Computed values

orthorhombic Mn<sub>3</sub>Al<sub>3</sub>SiGe<sub>2</sub> (Fmm2) | SevenNet-0 (machine-learned potential) | formation energy: -0.26 eV/atom
TiCr3CuTe8 (R3m) | PBEsol | formation energy: -0.26 eV/atom
rhombohedral VSn<sub>2</sub>Se<sub>6</sub> (R-3) | r2SCAN+rVV10 (remark: doubtful: it includes the strain energy of another functional's geometry) | formation energy: -0.50 eV/atom
monoclinic Y<sub>3</sub>Sc<sub>2</sub>SiTe<sub>5</sub> (C2/m) | rev-vdW-DF2 (remark: doubtful: it includes the strain energy of another functional's geometry) | formation energy: -1.36 eV/atom